hybrid DFT (HSE06) gives CsLuS2 in P63/mmc a calculated energy gap of 3.04 eV. r2SCAN+rVV10 gives TlPO₃ in #114 a calculated energy gap of 3.91 eV. DFT (r2SCAN) gives Cs₂AgCl in #123 an ε(0) of 8.8. DFT (r2SCAN) predicts that TiTc₃ in #225 has a V/N of 14.5 Å³ per atom.